- gas-phase abstraction Co(EtCp)2 + CH3 → Co(cyclo[C(CH2CH2)CHCHCHCH])(EtCp) + CH4: transition-state theory with Eckart tunneling on ωB97M-V//ωB97X-D3(BJ) (remark: not checked against measurements) log10 of the per-collision reaction probability at 100 °C in the high-pressure limit -10.5, log10 of the per-collision reaction probability at 200 °C in the high-pressure limit -9.4, log10 of the per-collision reaction probability at 300 °C in the high-pressure limit -8.6, log10 of the per-collision reaction probability at 400 °C in the high-pressure limit -8.0
- gas-phase abstraction Ir(cod)Cp + CH3 → Ir(cyclo[CH2CH2CHCHCH2CHCHCH])Cp + CH4, cod: 1,5-cyclooctadiene: transition-state theory with Eckart tunneling on ωB97M-V//ωB97X-D3(BJ) (remark: not checked against measurements) log10 of the per-collision reaction probability at 100 °C in the high-pressure limit -8.8, log10 of the per-collision reaction probability at 200 °C in the high-pressure limit -8.0, log10 of the per-collision reaction probability at 300 °C in the high-pressure limit -7.4, log10 of the per-collision reaction probability at 400 °C in the high-pressure limit -6.9
- ligand-exchange pathway from TiF4 + SiCl(CH3)3 to TiClF3 + SiF(CH3)3 in the gas phase: transition-state theory with Eckart tunneling on ωB97M-V//ωB97X-D3(BJ) (remark: not checked against measurements) log10 of the per-collision reaction probability at 100 °C in the high-pressure limit -15.1, log10 of the per-collision reaction probability at 200 °C in the high-pressure limit -13.1, log10 of the per-collision reaction probability at 300 °C in the high-pressure limit -11.8, log10 of the per-collision reaction probability at 400 °C in the high-pressure limit -10.8
- the gas-phase ligand exchange Mo(CH2CHCH2)Cp(CO)2 + SiH2Cl2 → MoHCp(CO)2 + SiHCl2CH2CHCH2: transition-state theory with Eckart tunneling on ωB97M-V//ωB97X-D3(BJ) (remark: not checked against measurements; part of the path wasn't followed, so the barrier may be higher) log10 of the per-collision reaction probability at 100 °C in the high-pressure limit -25.6, log10 of the per-collision reaction probability at 200 °C in the high-pressure limit -21.5, log10 of the per-collision reaction probability at 300 °C in the high-pressure limit -18.8, log10 of the per-collision reaction probability at 400 °C in the high-pressure limit -16.9
- gas-phase protolysis MoO2(acac)2 + H2O2 → MoO2(acac)(OOH) + Hacac, Hacac: acetylacetone (enol), acac: acetylacetonate: transition-state theory with Eckart tunneling on ωB97M-V//ωB97X-D3(BJ) (remark: this method missed its lab check on rates) log10 of the per-collision reaction probability at 100 °C in the high-pressure limit -6.0, log10 of the per-collision reaction probability at 200 °C in the high-pressure limit -5.9, log10 of the per-collision reaction probability at 300 °C in the high-pressure limit -5.8, log10 of the per-collision reaction probability at 400 °C in the high-pressure limit -5.7
- the gas-phase protolysis SiHBr3 + H2 → SiH2Br2 + HBr: transition-state theory with Eckart tunneling on ωB97M-V//ωB97X-D3(BJ) (remark: this method missed its lab check on rates) log10 of the per-collision reaction probability at 100 °C in the high-pressure limit -34.6, log10 of the per-collision reaction probability at 200 °C in the high-pressure limit -27.9, log10 of the per-collision reaction probability at 300 °C in the high-pressure limit -23.5, log10 of the per-collision reaction probability at 400 °C in the high-pressure limit -20.4
- gas-phase protolysis TaH3Cp2 + HCl → TaH2Cp2Cl + H2: transition-state theory with Eckart tunneling on ωB97M-V//ωB97X-D3(BJ) (remark: this method missed its lab check on rates) log10 of the per-collision reaction probability at 100 °C in the high-pressure limit -13.1, log10 of the per-collision reaction probability at 200 °C in the high-pressure limit -11.0, log10 of the per-collision reaction probability at 300 °C in the high-pressure limit -9.6, log10 of the per-collision reaction probability at 400 °C in the high-pressure limit -8.6
- gas-phase formation of Al(CH3CH2O)(CH3)2 and CH4 from Al(CH3)3 and CH3CH2OH by protonolysis: transition-state theory with Eckart tunneling on ωB97M-V//ωB97X-D3(BJ) (remark: this method missed its lab check on rates; overstated, as the saddle lies below the reactants) log10 of the per-collision reaction probability at 100 °C in the high-pressure limit -2.8, log10 of the per-collision reaction probability at 200 °C in the high-pressure limit -3.3, log10 of the per-collision reaction probability at 300 °C in the high-pressure limit -3.6, log10 of the per-collision reaction probability at 400 °C in the high-pressure limit -3.8
- silyl-transfer reaction MoF5 + SiH2Cl2 → Mo(SiHCl2)F4 + HF in the gas phase: transition-state theory with Eckart tunneling on ωB97M-V//ωB97X-D3(BJ) (remark: not checked against measurements) log10 of the per-collision reaction probability at 100 °C in the high-pressure limit -26.6, log10 of the per-collision reaction probability at 200 °C in the high-pressure limit -22.2, log10 of the per-collision reaction probability at 300 °C in the high-pressure limit -19.3, log10 of the per-collision reaction probability at 400 °C in the high-pressure limit -17.2